DFT results

When the gas-phase dissociative electron attachment e⁻ + Ti(OEt) → Ti⁻ + OEt is calculated with CCSD(T)//ωB97X-D3(BJ) (remark: not checked against measurements; a ground state's spin is unsure; a structure keeps a stray imaginary mode), the thermochemical threshold energy at 0 K is 3.99 eV.
When the (210) twin boundary of monoclinic ZrO2 is calculated with HSE (remark: not checked against measurements), the grain boundary energy is 1.692 J/m².
When gaseous AlH3(CO) (name: carbonyltrihydridoaluminium) is calculated with ωB97M-V//ωB97X-D3(BJ), the H 1s share of the orbital emptied by vertical ionization is 69 %, the Al 3p share of the orbital emptied by vertical ionization is 25 %, the share of the orbital emptied by vertical ionization that lies outside the free atoms' occupied shells is 4 % and the root-mean-square radius of the orbital emptied by vertical ionization is 1.7 Å.
We ran r2SCAN ΔSCF on an O atom (of a hydroxyl; neighbours Zn at 1.96 Å (which has 4 O), Zn at 1.99 Å (5 O), In at 2.21 Å (4 O); H at 0.979 Å; 0.98 Å from the defect) at interstitial H (charge -1; as a hydroxyl; nearest metals Zn at 2.4 Å, Zn at 2.6 Å, Zn at 2.6 Å, Ga at 2.7 Å and In at 2.7 Å) in amorphous In-Ga-Zn oxide (In:Ga:Zn = 1:1:4) (remark: a learned potential made the glass; the structure isn't a minimum in HSE06; it may ionize in a larger cell; metals trap two of the electrons, and in HSE06 such forms are almost never as stable as charge +1; without the cell's charged background, about 0.2 eV higher per unit of positive charge) and found that its core-level O 1s binding-energy shift (relative to its element's mean in the defect-free film) is 0.45 eV.
We ran RPBE//rev-vdW-DF2 on the reaction W(cyclo[CCHCHCHCHCH])(C6H6)* → W(C6H6)* + cyclo[CCHCHCHCHCH]* on Si-terminated tetragonal WSi2(112) (remark: this method puts whole depositions too far uphill) and found that its reaction energy (each species adsorbed separately) is -2.04 eV.
When gaseous ZrEt4 (name: tetraethylzirconium) is calculated with binary-encounter-Bethe (BEB) theory on Hartree-Fock orbitals with an ωB97M-V threshold (remark: not checked against measurements; Hartree-Fock's electronic state may differ from DFT's), the total electron-impact ionization cross section at 10 eV is 0.777 Å², the total electron-impact ionization cross section at 12 eV is 2.16 Å², the total electron-impact ionization cross section at 15 eV is 4.85 Å², the total electron-impact ionization cross section at 20 eV is 11.2 Å², the total electron-impact ionization cross section at 30 eV is 20.0 Å² and the total electron-impact ionization cross section at 50 eV is 27.0 Å².
When a Zn atom (bonded to 4 O; 3.29 Å from the defect) at an O vacancy (charge 0; the missing O was bonded to 3 Ga; nearest metals Ga at 1.4 Å, Ga at 1.6 Å, Ga at 3.3 Å, Zn at 3.3 Å and Zn at 3.3 Å) in a-InGaZnO (In:Ga:Zn = 1:3:2) is calculated with r²SCAN (remark: such values missed their lab check; a learned potential made the glass; the sign means little, as η is near 1), the quadrupole coupling C_Q of ⁶⁷Zn is 24.1 MHz and the field-gradient asymmetry η is 0.93.
When the reaction NH2(surface) + HF(g) → F(surface) + NH3(g) on AlN(10-10), with one NH2 on each top Al and one H on each top N, after replacing 1.1 NH2 per nm² by F (surface unit cell of 0.93 nm²) is calculated with RPBE//r2SCAN+rVV10 (remark: not checked against measurements), the mean reaction energy (from zero up to this coverage) is -1.55 eV.
When a Zn atom (bonded to 4 O; 3.75 Å from the defect) at an O vacancy (charge +2; the missing O was bonded to 1 In and 3 Zn; nearest metals Zn at 1.8 Å, Zn at 2.4 Å, Zn at 2.5 Å, Zn at 2.9 Å and In at 3.2 Å) in a-InGaZnO (In:Ga:Zn = 5:1:6) is calculated with r²SCAN (remark: not checked against measurements; a learned potential made the glass; without the cell's charged background, about 0.2 eV higher per unit of positive charge; with the core hole its sign may differ), the initial-state Zn 1s binding-energy shift (relative to its element's mean in the defect-free film) is 0.33 eV and the initial-state Zn 1s binding-energy shift (relative to the same atom without the defect) is 0.26 eV.
We ran r²SCAN on an N vacancy close to the Si3N4/Al0.25Ga0.75N interface for the two polar orientations of Al0.25Ga0.75N (N-face (000-1) Al0.25Ga0.75N/a-Si3N4 interface 2, site 5.3 Å into the Si3N4, bonded to 3 Si) (remark: one site in one model; includes a wider rearrangement of the stack; a lower state of another sort isn't counted; the same calculation in HSE06 missed its lab check) and found that its effective correlation energy U (charge +1) is 2.50 eV and its effective correlation energy U (charge 0) is -1.41 eV.
When one C-for-Si substitution 4.5 Å deep in CoSi2(111) with Si termination is calculated with BEEF-vdW on rescaled rev-vdW-DF2 geometries (remark: the same calculation in rev-vdW-DF2 missed its lab check on pure metals; the thin clean slab is slightly more stable with its upper planes slid; a whole plane shifted sideways, so it may depend on the slab's size; in this small cell a structure with slid planes lies lower; reference state: a whole plane shifted sideways, so it may depend on the slab's size), the segregation energy (from the like site 6.1 Å deep, negative if this site is favored) is -0.15 eV.
We ran r²SCAN on V_O near the a-Al2O3/a-InGaZnO4 interface (interface 1, depth 2.0 Å into a-Al2O3, CN(Al) = 2, CN(In) = 1) (remark: one site in one model; a lower structure may be missing; the same calculation in HSE06 missed its lab check) and found that its effective correlation energy U (charge +1) is -0.91 eV.
When the band of the Hf-N stretch of NH2 bonded to Hf and N (mixed with the skeletal bend at NH bonded to Hf and N; one mode per cell) at the reacting site after the step O-HfCl3* + N2H4 → O-HfCl2(NHNH2)* + HCl (earlier: HfCl4 binds at O-H and loses Cl as HCl) on α-cristobalite SiO2(101) with 4.9 single silanols per nm² (1.6 nm² cell) is calculated with GGA-PBEsol (remark: not checked against measurements; the product may have lower forms; less sure, as it couples to atoms that were held; rough, from few k-points), the infrared intensity (per cell, summed over both in-plane directions) is 94 km/mol.
We ran ωB97M-V//ωB97X-D3(BJ) on the gas-phase dissociation W(C6H6)2⁺ → W(C6H6) + C6H6⁺ (remark: not checked against measurements; a ground state's spin is unsure) and found that its dissociation energy at 0 K is 8.06 eV.
When the initial uptake of bis(ethylcyclopentadienyl)ruthenium after the inhibitor acetic acid (100 Pa; a layer with a one-molecule gap in each cell wherever it stays, which leaves SiOCH with none) on bare Mo(110) vs. methylated a-SiO2 as a SiOCH model (2.8 nm⁻² Si-CH3, 1.4 nm⁻² OH) (precursor partial pressure 10 Pa) is calculated with transition-state theory on optB88-vdW//r2SCAN+rVV10 (no better than guessing on published processes) (remark: r2SCAN+rVV10 missed its lab check on sticking probabilities; first steps on ideal surfaces, not a film's selectivity; one patch of a glass that a learned potential made; the limits are for a further step that takes 1 s or no time; the slab may have a lower form; this approach missed its lab check on selectivity; uptake on SiOCH may be too high), the lower limit of log10 of the uptake rate on Mo(110) over that on SiOCH (150 °C) is 13.9 and the upper limit of log10 of the uptake rate on Mo(110) over that on SiOCH (150 °C) is 17.6.
We ran r2SCAN ΔSCF on the nearest metal to an H on metal at an O vacancy holding one H (charge -1; with two electrons trapped on metals) in low-density non-crystalline InGaZnO4 (mass density 4.75 g/cm³) (remark: not checked against measurements; a learned potential made the glass; most sites may ionize in a larger cell; some sites include a lasting rearrangement of the glass; most sites are probably less stable than at charge +1) and found that its scatter (1σ) of the core-level Ga 2p binding-energy shift (over 16 sites where that is Ga) is 0.27 eV.
We ran scalar-relativistic r2SCAN on an isolated pair of neutral Co and Au atoms (lowest electronic state found, relative to the separate atoms) (remark: not checked against measurements) and found that its interaction energy (0.8 Å apart) is 435.4 eV and its interaction energy (0.9 Å apart) is 260.3 eV.
When the aqueous conversion of [Ti(C4H5O4)(OH)3(H2O)] (distorted octahedral, singlet, ligand bound by 2 carboxyl O, protonated at carboxyl O) to [Ti(C4H5O4)(OH)3(H2O)2] (octahedral, singlet, ligand bound by 1 carboxyl O, protonated at carboxyl O) (balanced by liquid water; ligand, in any protonation state: succinate) is calculated with LC-ωPBE-D3(BJ)/SMD//B3LYP-D4 with no outer waters (remark: not checked against measurements), the standard Gibbs energy change at 25 °C is 3.9 kJ/mol.
We ran GGA-PBEsol on a substitutional scandium dopant in fcc nickel (remark: the same calculation in RPBE missed its lab check) and found that its isotropic principal value of the elastic dipole (positive if it expands the crystal) is 9.9 eV.
When the reaction Si-Si + HF → Si-F + H-Si of one molecule with one Si-Si bond in a-SiOₓ (x = 1.75, Si40O70 model) (representative site, bond length 2.32 Å, first shell of attacked Si: 3 O + 1 Si, first shell of leaving Si: 2 O + 2 Si at 106°, 106°, 117° to the bond) is calculated with r2SCAN+rVV10 (remark: the glass is a bond-switching model; other bonds change too), the zero-point correction to the transition-state energy (relative to the free gas and the empty glass) is -0.03 eV.
We ran r2SCAN+rVV10 on orthorhombic Pca2_1 HfO2 with Gd and Ce on 12.5% and 6.25% of the cation sites and compensating V_O on 3.12% of the O sites (zero external stress, random alloy modelled by one Hf26Gd4Ce2O62 SQS) (remark: not checked against measurements; the polar phase is strongly distorted) and found that its mean optical permittivity is 4.79.
When one H2O molecule in hydrogenated amorphous silicon carbonitride (SiCN:H) with 21% H (modelled as Si46N32C26H28) is calculated with r2SCAN+rVV10 (remark: not checked against measurements; the glass is a bond-switching model; for the intact gas, which may also react with the glass), the solution energy at the lowest site (from the free gas, negative if bound, median over 5 cells) is -0.76 eV and the solution energy at the lowest site with zero-point energy (from the free gas, negative if bound, median over 5 cells) is -0.68 eV.
We ran ωB97M-V//ωB97X-D3(BJ) on the gas-phase dissociative electron attachment e⁻ + CoH(CO)2 → Co(CO)2⁻ + H (remark: not checked against measurements; a ground state's spin is unsure; spin-contaminated) and found that its thermochemical threshold energy at 0 K is 1.55 eV.
We ran LC-ωPBE-D3(BJ)/SMD//B3LYP-D4 with no outer waters on the aqueous conversion of [In(C5H10NO2S)(H2O)4]²⁺ (pentagonal bipyramidal, singlet, ligand bound by 1 amine N, 1 carboxyl O and 1 thioether S) to [In(C5H11NO2S)(OH)(H2O)4]²⁺ (octahedral, singlet, ligand bound by 1 carboxyl O, protonated at amine N) (balanced by liquid water; ligand, in any protonation state: L-methioninate) (remark: not checked against measurements) and found that its standard Gibbs energy change at 25 °C is 11.0 kJ/mol.
We ran r2SCAN+rVV10//rev-vdW-DF2 on the reaction HCN* → CN* + H* on Al/Sc-terminated Al3Sc(111) (remark: not checked against measurements; the surface itself rearranges) and found that its reaction energy (each species adsorbed separately) is -0.06 eV.
We ran rev-vdW-DF2 on r2SCAN+rVV10 geometries on one Xe atom in Si40O40N18C10H14 model of amorphous SiOCN with 11 at.% hydrogen (remark: not checked against measurements; the glass is a bond-switching model) and found that its barrier to permeation (highest point of the easiest path through the glass, relative to the free gas, median over 5 cells) is 2.50 eV and its barrier to diffusion (highest point of the easiest path through the glass, relative to the lowest site, median over 5 cells) is 2.84 eV.
We ran PBEsol (partly with r2SCAN force constants) + T-matrix and Boltzmann transport on boron in an interstitial position in carbon in #227 (charge state -1, free-carrier scattering neglected) (remark: the same calculation in r2SCAN missed its lab check on dopants that give free carriers; from a small supercell, whose images affect the defect strongly) and found that its threshold defect concentration (lowering the lattice thermal conductivity at 300 K by 10%) is 2.4e+18 cm⁻³ and its threshold defect concentration (lowering the lattice thermal conductivity at 300 K by 50%) is 3.6e+19 cm⁻³.
When an ordered monolayer of the thiol C12H23F3S (R-SH → RS* + ½ H2, R = 12,12,12-trifluorododecyl) on bare W(110) (3.54 molecules per nm², 1 per cell) is calculated with rev-vdW-DF2 (remark: not checked against measurements), the reaction energy per molecule (from the uncoated surface and the gas, negative if favourable) is -3.39 eV, the reaction energy per area (from the uncoated surface and the gas, negative if favourable) is -12.0 eV/nm² and the work function of the uncoated surface is 5.07 eV.
We ran r2SCAN ΔSCF on HSE06 geometries on an O atom (bonded to 2 Si at 1.65 to 1.66 Å with an angle of 121°; 2.8 Å from the defect's centre; 1.0 Å into the amorphous SiO2 from the interface at the Si face (0001) of 4H-SiC) at an O dangling bond (backed by one Si) with F in place of the O (charge 0; 3.3 Å into the amorphous SiO2 from the interface at the Si face (0001) of 4H-SiC) in a stack of SiO2 on the {0001} faces of 4H-SiC (remark: atoms' shifts narrowly missed their lab check; one small model of the interface) and found that its core-level O 1s binding-energy shift (relative to the mean line inside the amorphous SiO2 without the defect) is -0.80 eV.
We ran transition-state theory on r2SCAN+rVV10 (no better than guessing on published processes) on the initial uptake of tricarbonyl(2,3-dimethylbutadiene)ruthenium after the inhibitor 3-hexyne (100 Pa; a layer with a one-molecule gap in each cell wherever it stays) on bare Cu(111) vs. methylated a-SiO2 as a SiOCH model (2.8 nm⁻² Si-CH3, 1.4 nm⁻² OH) (precursor partial pressure 10 Pa) (remark: this method missed its lab check on sticking probabilities; first steps on ideal surfaces, not a film's selectivity; one patch of a glass that a learned potential made; the limits are for a further step that takes 1 s or no time; the slab may have a lower form; this approach missed its lab check on selectivity; uptake on Cu(111) is rough; uptake on SiOCH may be too low) and found that its lower limit of log10 of the uptake rate on Cu(111) over that on SiOCH (250 °C) is 0.5, its lower limit of log10 of the uptake rate on Cu(111) over that on SiOCH (350 °C) is -0.6, its upper limit of log10 of the uptake rate on Cu(111) over that on SiOCH (250 °C) is 5.0 and its upper limit of log10 of the uptake rate on Cu(111) over that on SiOCH (350 °C) is 5.5.
We ran r²SCAN on carbon-site oxygen in 4H-silicon carbide (4H polytype, charge 0, on the C site with 4 Si at 1.89 Å, atom: C with 4 Si at 1.90 to 1.91 Å, 3.1 Å from the defect) and found that its Bader charge of C (ground state) is -2.71 e and its change in the Bader charge of C (from the perfect crystal) is 0.02 e.
We ran HSE06 ΔSCF on r2SCAN+rVV10 geometries on a surface Al atom (bonded to 3 O, and to P of the adsorbate; 0.3 Å above the adsorbate-free surface's top heavy atom) beside intact adsorbed PH3 on bare α-Al2O3(0001) (coverage 0.73 per nm²) (remark: its lab check passed, but had no case like this) and found that its core-level Al 2p3/2 binding-energy shift (relative to the substrate's own line) is -0.18 eV.